Task: estimate the hybrid DFT (HSE06) result for Cl6 Pb2 Pd1 [P21/c, no. 14].
Answer: theoretical band gap 2.87 eV

Task: estimate the DFT (r2SCAN) result for Au3 Ir1 Zn4 [P4/mmm, no. 123].
Answer: plasma frequency 6.61 eV, rms Fermi velocity 10.2 ×10⁵ m/s, resistivity times mean free path 12.3 ×10⁻¹⁶ Ω m², lowest plasma frequency 5.60 eV, highest plasma frequency 7.06 eV and resistivity times mean free path along best axis 10.7 ×10⁻¹⁶ Ω m²

Q: What does DFT (r2SCAN) give for NbRu2Ir [P4/mmm]?
A: The wavelength (dip in reflectance) is 740 nm and the reflectance (dip in reflectance) is 57 %.

Q: What does DFT (r2SCAN) give for Au2 Bi1 P2 [Cmcm, no. 63]?
A: The theoretical band gap is 0.00 eV.